First-principles data

According to DD-PBE0 on HSE06 geometries, Cr replacing Al (Cr(Al)) in wurtzite aluminum nitride (charge -2, spin 5/2, about C3v symmetry, nucleus: N with 4 Al at 1.88 to 1.90 Å, 3.22 Å from the atom with the most spin) has a ¹⁴N isotropic hyperfine coupling constant of 1.86 MHz, a ¹⁴N dipolar HFCC A_dip (A∥ = A_iso + 2A_dip) of 0.26 MHz, a quadrupolar coupling constant CQ for nitrogen-14 of -0.14 MHz and a Voronoi atomic spin population ρ of 0.021 electrons.